First-principles data

dissociative electron attachment to gas-phase SiCl2 yielding Cl⁻ and SiCl
functional: CCSD(T)//ωB97X-D3(BJ)
remark: not checked against measurements
minimum energy thermochemically required for the reaction at 0 K: 0.89 eV

gas-phase ion-pair process e⁻ + GaF(OH) → GaF⁺ + OH⁻ + e⁻
functional: ωB97M-V//ωB97X-D3(BJ)
remark: not checked against measurements
minimum energy thermochemically required for the reaction at 0 K: 10.72 eV

the gas-phase dissociative ionization e⁻ + PH2F → PHF⁺ + H + 2 e⁻
functional: B2GP-PLYP-D3(BJ)//ωB97X-D3(BJ)
remark: not checked against measurements
minimum energy thermochemically required for the reaction at 0 K: 12.58 eV

process C2F5COF(g) + e⁻ → CF2CF2CFO⁺(g, rearranged) + F(g) + 2e⁻, parent molecule: pentafluoropropionyl fluoride
functional: PBE0-D3(BJ)//ωB97X-D3(BJ)
minimum energy thermochemically required for the reaction at 0 K: 13.93 eV

the gas-phase dissociative electron attachment e⁻ + Ta(NtBu)(NH2)2 → Ta(NH2)2⁻ + NtBu
functional: ωB97M-V//ωB97X-D3(BJ)
remark: not checked against measurements
minimum energy thermochemically required for the reaction at 0 K: 5.66 eV

dissociative electron attachment to gas-phase HfOI2 yielding I⁻ and HfOI
functional: PBE0-D3(BJ)//ωB97X-D3(BJ)
remark: not checked against measurements
minimum energy thermochemically required for the reaction at 0 K: 0.59 eV

gas-phase ion-pair formation e⁻ + YMeCl2 → YMeCl⁺ + Cl⁻ + e⁻
functional: PBE0-D3(BJ)//ωB97X-D3(BJ)
remark: not checked against measurements
minimum energy thermochemically required for the reaction at 0 K: 7.88 eV

gas-phase dissociative electron attachment e⁻ + ScCl2(OMe) → ScCl2 + OCH3⁻
functional: PBE0-D3(BJ)//ωB97X-D3(BJ)
remark: not checked against measurements
minimum energy thermochemically required for the reaction at 0 K: 3.60 eV

the gas-phase ion-pair formation e⁻ + Ge(OEt)2 → Ge(OEt)⁺ + OEt⁻ + e⁻
functional: PBE0-D3(BJ)//ωB97X-D3(BJ)
remark: not checked against measurements
minimum energy thermochemically required for the reaction at 0 K: 8.70 eV

dissociative (e,2e) reaction of gas-phase Ta(O)H leading to neutral TaO and the H⁺ ion
functional: CCSD(T)//ωB97X-D3(BJ)
remark: not checked against measurements; a ground state's spin is unsure
minimum energy thermochemically required for the reaction at 0 K: 15.96 eV

gas-phase ion-pair formation e⁻ + ZrCl3(OEt) → ZrCl3⁻ + OEt⁺ (rearranged) + e⁻
functional: ωB97M-V//ωB97X-D3(BJ)
remark: not checked against measurements; a ground state's spin is unsure
minimum energy thermochemically required for the reaction at 0 K: 9.80 eV

gas-phase dissociative electron attachment e⁻ + HfCp2Me → HfCpMe + Cp⁻
functional: ωB97M-V//ωB97X-D3(BJ)
remark: not checked against measurements; spin-contaminated
minimum energy thermochemically required for the reaction at 0 K: 2.89 eV